Computed values

| Formula | Symmetry | Method | Drude plasma frequency [eV] | rms electron group velocity at EF [×10⁵ m/s] | Product of resistivity and mean free path [×10⁻¹⁶ Ω m²] | Smallest principal plasma frequency [eV] | ωp,max [eV] | Best-axis ρλ [×10⁻¹⁶ Ω m²] |
|---|---|---|---|---|---|---|---|---|
| tetragonal PrNi2Ge2 | I4/mmm | DFT (r2SCAN) | 4.71 | 4.72 | 11.6 | 4.31 | 5.43 | 9.89 |